Calculated properties

Calculations on the decomposition of adsorbed Rh(acac)(CO) to adsorbed Rh(CO) and adsorbed acetylacetonate on the (111) surface of rhodium (acac: acetylacetonate) with rev-vdW-DF2 yield a Rh-O bond length in the transition state (breaking bond) of 2.71 Å, a magnitude of the imaginary frequency at the transition state in the rigid-slab approximation of 33 cm^-1, a net atomic Bader charges summed over the adsorbate in the transition state of -0.43 e and a ZPE(TS) − ZPE(reactant state) of -0.03 eV.
With transition-state theory on optB88-vdW//r2SCAN+rVV10, we obtain for tetrakis(dimethylamido)hafnium adsorbed on amorphous Ta2O5 with 4.7 OH/nm² (1.27 nm² slab cell, gas phase at 10 Pa) (remark: not checked against measurements; one patch of a glass that a learned potential made; the slab has a lower form) a log10 θ_mol,eq (fractional, non-reactive) at 250 °C of -0.1.
With HSE06 ΔSCF on r2SCAN+rVV10 geometries, we obtain for a surface O atom (bonded to H and Hf, and to Zr of the adsorbate; donating an H bond to O; level with the adsorbate-free surface's top heavy atom) beside intact adsorbed ZrCp(NMe2)3 on amorphous HfO2 with 6.7 OH groups/nm² (surface coverage 0.84 nm⁻²) (remark: its lab check passed, but had no case like this; one small patch, and a learned potential made the glass; a bond of the surface opens) an O 1s BE (vs. E_vac of the adsorbate-free surface, one-point calibration to experiment) of 535.35 eV and an oxygen 1s core-electron binding energy shift (ΔCEBE) from the same level in the substrate of 1.00 eV.
Calculations on 1-dimethylamino-2-propanol adsorbed on hydroxylated α-Al2O3(0001), with 15.3 bridging OH per nm² (adsorbed as the whole molecule, 0.73 per square nanometre) with r2SCAN+rVV10 yield a net charge of the adsorbed species by Bader partitioning of 0.01 e and a vacuum level shift ΔE_vac due to adsorption of -0.26 eV.
With hybrid DFT (HSE06), we obtain for Zn on Si's site next to interstitial F in diamond cubic Si (space group Fd-3m) (charge +1, spin 1, about Cs symmetry, nucleus: Si with 4 Si at 2.34 to 2.36 Å, 6.81 Å from the atom with the most spin, mean of 2 alike) (remark: the ground state is unsure; not fully relaxed; sensitive to the k-mesh) a N↑ − N↓ in the atom's Voronoi cell of 0.038 electrons, a l = 0 projected spin population in the atom's PAW sphere of 0.002 electrons, a PAW-sphere p spin population of the atom of 0.016 electrons and a d-orbital spin population in the atom's PAW sphere of 0.001 electrons.
With ωB97M-V//ωB97X-D3(BJ), we obtain for the gas-phase dissociation Co(PF3)3⁺ → Co(PF3)2⁺ + PF3 (remark: not checked against measurements) a dissociation energy D_0 of 0.80 eV.
Calculations on the gas-phase reaction Zn(NMe2)2 → ZnH(NMe2) + MeN=CH2 with r2SCAN-D4//PBE0-D3(BJ) (remark: not checked against measurements) yield a HTS − H_reactants at 298 K, single step of 162.0 kJ/mol.
Calculations on Ta solute atom at the Σ9 (114) symmetric tilt grain boundary about the [1-10] axis in body-centred cubic Mo (Mo substitutional site, 3.6 Å off the boundary plane, 1 solute/0.84 nm²) with DFT (r2SCAN) (remark: this method missed its lab check) yield an E_seg vs. substitutional solute in bulk Mo (E_seg < 0: segregation favored) of 0.11 eV.
With hybrid DFT (HSE06), we obtain for O-deficient orthorhombic Pca2_1 HfO2 with uncompensated vacancies on 3.12% of the O sites (fully relaxed Hf32O62 supercell) (remark: not checked against measurements) a computed bandgap energy (counting any defect levels) of 2.13 eV.
With r2SCAN + T-matrix, we obtain for a cadmium dopant on a silicon site in 4H-SiC (polytype 4H, h site of the Si sublattice, defect charge -2) (remark: not checked against measurements; the defect's scattering is probably a little low; a weak resonance can come from the cell's size) a resonance frequency for phonon scattering of 4.0 THz.
Calculations on the reaction InH3* → In vacancy + InH3(g) at a top In atom (originally bonded to 3 O and 3 F) on fluorinated (111) facet of bixbyite In2O3 carrying 3.4 F per square nanometre (surface unit cell of 1.78 nm²) with ωB97M-V//r2SCAN+rVV10 (remark: not checked against measurements; a state may be metastable) yield a desorption energy of the volatile etch product of 2.85 eV.
With DFT (r2SCAN), we obtain for an O atom (bonded to 2 Ga and 1 Zn; 2.64 Å from the defect) at an O vacancy holding two H (charge +2; as one H on metal and a hydroxyl; the missing O was bonded to 1 In, 1 Ga and 1 Zn; nearest metals Zn at 1.9 Å, In at 2.1 Å, Ga at 2.7 Å, Zn at 3.4 Å and Zn at 3.4 Å) in low-density amorphous InGaZnO4 (5.53 g/cm³) (remark: not checked against measurements; a learned potential made the glass; without the cell's charged background, about 0.2 eV higher per unit of positive charge; with the core hole its sign may differ) an initial-state O 1s core-level binding energy shift relative to the O average in the defect-free film of 0.87 eV and an initial-state O 1s core-level shift (CLS) from the same atom's binding energy in the pristine structure of 0.34 eV.
Calculations on the gas-phase dissociation BMe(OH)2⁺ → BMe(OH)⁺ + OH with ωB97M-V//ωB97X-D3(BJ) (remark: not checked against measurements) yield a dissociation energy D_0 of 1.87 eV.
With ωB97X-D3(BJ), we obtain for the reactant complex of the gas-phase protolysis Ir(C2H4)2Cp + HCOOH → Ir(C2H4)2(HCOO) + CpH (spin singlet) a r(H–C) for the bond made in the reaction of 2.73 Å and a Mayer bond order of the H–C bond formed in the reaction of 0.03.
Calculations on the MoO2Cl adsorbate on a Mo/Si-terminated (110) slab of tetragonal MoSi2 with RPBE//rev-vdW-DF2 (remark: the same calculation in rev-vdW-DF2 missed its lab check on binding energies) yield an adsorption free energy in the harmonic approximation at 200 °C and 10 Pa of -1.53 eV, an adsorption free energy in the harmonic approximation at 300 °C and 10 Pa of -1.23 eV and an adsorption free energy in the harmonic approximation at 400 °C and 10 Pa of -0.94 eV.
Calculations on the gas-phase reaction Cr(CO)5(PEt3) → Cr(CO)4(PEt3) + CO with a collision-limit estimate on ωB97M-V//PBE0-D3(BJ) (remark: not checked against measurements) yield a log10 of an upper bound on the high-pressure rate constant in s⁻¹ at 200 °C of 0.3, a log10 of an upper bound on the high-pressure rate constant in s⁻¹ at 300 °C of 3.5 and a log10 of an upper bound on the high-pressure rate constant in s⁻¹ at 400 °C of 5.7.